We ran RPBE on a two-dimensional structure of AlFeP2S6 (remark: doubtful: it includes the strain energy of another functional's geometry) and found that its mixing enthalpy ΔH_mix with respect to FePS3 and AlPS3 in the same 2D structure is -64.40 meV/atom.